Formula  Symmetry  Case  Theory  Computed minimum direct band gap [eV]
gamma-P3N5  Imm2  at 16 GPa  GLLB-SC  5.451
Mg₃STe₂  P-3m1  -  HISS  2.429
Zr₃Pt₄P₄  I-42m  -  DFT-HSE06  1.262
Mg₂C₃  Pnnm  under biaxial strain of -2.4% in the (001) plane  DFT-PBEsol  2.896
GeTe₂  Fdd2  under biaxial strain of -3% in the (001) plane  DFT-HSE06  1.252
CsAuPbTe₂  Cmme  -  vdW-DF3-opt2  0.756
ordered BeS₀.₅Se₀.₅  I-42d  -  DFT-HSE06  3.712
AuCl  I4₁/amd  under biaxial strain of +3% in the (001) plane  optB88-vdW  1.790